Calculated properties

TlAu3O6 (space group C2/m); rVV10; formation energy: -0.43 eV/atom